Within r2SCAN meta-GGA, the (211) surface of Ca7PbTi8O24 (I-4m2) is found to have a surface energy of 1.19 J/m².
Within r2SCAN meta-GGA, the (01-12) facet of Cu3TeS3Cl (R3m) (remark: may be polar) is found to have a surface energy of 0.29 J/m².
Within r2SCAN meta-GGA, the (110) facet of In8Ir(PF6)7F6 (P-1) is found to have a surface energy of 0.07 J/m².
Within r2SCAN meta-GGA, the (100) facet of Ca5Au2 (C2/c) is found to have a surface energy of 0.57 J/m².
The (110) facet of Bi3InO6 (Cmc21) was studied in r2SCAN meta-GGA, where its surface energy equals 0.34 J/m².
Within r²SCAN+rVV10, the (112) facet of ZnIn2SnSb4 (I-42m) (remark: may be polar) is found to have a surface energy of 0.70 J/m².
The (22-1) facet of Cd2InBi5 (Cm) was studied in RPBE, where its surface energy equals 0.17 J/m².
The (100) surface of Mg3Pd7As4 (C2/m) was studied in r2SCAN meta-GGA, where its surface energy equals 0.83 J/m².
Within r2SCAN meta-GGA, the (0001) surface of MnNi4Ga3 (R-3m) is found to have a surface energy of 1.53 J/m².
The (01-1) facet of KZr5Te10 (P-1) (another cut) was studied in r²SCAN+rVV10, where its surface energy equals 0.16 J/m².
The (01-18) facet of Hf4NbN5 (R3m) was studied in r2SCAN meta-GGA, where its surface energy equals 1.77 J/m².
The (10-14) facet of LaMg2Ni9 (R-3m) was studied in r2SCAN meta-GGA, where its surface energy equals 1.78 J/m².